Simulation summary

| formula | case | functional | remark | initial-state zinc 1s core-electron binding energy minus its mean value in the film without defects [eV] | initial-state Zn 1s core-level shift (CLS) from the same atom's binding energy in the pristine structure [eV] |
|---|---|---|---|---|---|
| amorphous ternary oxide containing gallium and zinc in a mole ratio of 1 to 2 | Zn atom (bonded to 4 O; 3.91 Å from the defect) at interstitial H (charge +1; as a hydroxyl; nearest metals Ga at 2.4 Å, Zn at 2.4 Å, Zn at 2.5 Å, Zn at 2.9 Å and Zn at 3.0 Å) | DFT-r2SCAN | not checked against measurements; a learned potential made the glass; includes a lasting rearrangement of the glass; without the cell's charged background, about 0.2 eV higher per unit of positive charge; with the core hole its sign may differ | 0.37 | -0.19 |